DFT results

| Formula | Symmetry | Theory | Formation energy [eV/atom] |
|---|---|---|---|
| magnesium tin niobium oxide (MgSn7Nb8O28) | C2, monoclinic | hybrid DFT (HSE06) | -2.19 |
| thallium tin telluride (TlSn2Te3) | P-3m1, trigonal | DFT (r2SCAN) | -0.29 |